Computed values

* Cl at the Σ9 (114)[1-10] symmetric tilt grain boundary in fcc Cu, one solute atom per 1.08 nm²: DFT (PBEsol) (remark: the same calculation in r2SCAN missed its lab check) impurity segregation energy from substitutional solution in bulk copper, energetically most favourable site (negative if bound) -0.48 eV